Computed values

## gas-phase reaction SeH(NHtBu) → SeH(NH2) + Me2C=CH2
ωB97M(2)//PBE0-D3(BJ) results
remark: not checked against measurements
enthalpy change of the reaction at 298 K: 79.0 kJ mol⁻¹

## Mo(110), with half a layer of O in threefold hollows (2×1), after adsorbing 10.7 F per nm², removal of one surface atom as MoO2F2(g), 1.12 nm² cell
rev-vdW-DF2//r2SCAN+rVV10 results
remark: not checked against measurements; a rebuilt layer, which a real surface needn't reach; an upper bound
energy cost of removal at the easiest site found, with any ligands abstracted from the surface: 1.16 eV